Computed values

At the Boltzmann equation in r2SCAN level, chalcopyrite MgSnAs2 [I-42d] shows a share of the lattice thermal conductivity that is tunnelling between modes at 300 K by the Boltzmann equation in r2SCAN of 0.86 %, a ratio of the lattice thermal conductivity in r2SCAN at 300 K in the best direction to that in the worst of 1.06, a lattice thermal conductivity in r2SCAN at 300 K in the worst direction of 13.71 W/(m K), a mean width of the phonons, as a share of their frequency, in r2SCAN at 300 K of 0.7 % and a mean lattice thermal conductivity at 300 K by the Boltzmann equation in r2SCAN of 13.96 W/(m K).